Crystal; Space group; Method; Theoretical least direct gap [eV]
CuGaGe2P4; P-42c; HSE; 1.13